According to RPBE//rev-vdW-DF2, Ta(CH3)3Cl2 on the N(CH3)2-modified TaSi2(10-12) slab (silicon termination, initial N(CH3)2 surface density 3.9 per nm²) (cell cross-section 1.53 nm^2) (remark: a rough estimate, and no saddle; the path's top lies elsewhere) has a molecular penetration barrier of the covering layer, gas-phase reference of 4.99 eV.
According to RPBE//rev-vdW-DF2, MoCl4 adsorbed on Si-terminated Mo3Si(110) precovered with 5.9 I per nm² (1.35 nm² cell) (remark: a rough estimate, and no saddle) has a molecular penetration barrier of the covering layer, gas-phase reference of 1.24 eV.
At the r2SCAN+rVV10//rev-vdW-DF2 level, H2 on Al/Sc-terminated Al3Sc(111) with 6.0 preadsorbed I atoms/nm² (cell cross-section 1.16 nm^2) (remark: a rough estimate, and no saddle) shows a molecular penetration barrier of the covering layer, gas-phase reference of 0.25 eV.